First-principles data

Crystal, Symmetry, System, Functional, Electronic DOS in a window of about ±0.2 eV centered on the Fermi energy [states/eV per atom]
MgCu3, R-3m, "(11-20) surface, 8.1 Å film", revPBE, 0.341